DFT results

wurtzite AlN [P63mc], Fe on Al's site, charge -1, spin 2, about Cs symmetry
functional: r2SCAN on HSE06 geometries
net spin on all the Al atoms: 0.09 electrons
net spin on all the Fe atoms: 3.52 electrons
net spin on all the N atoms: 0.39 electrons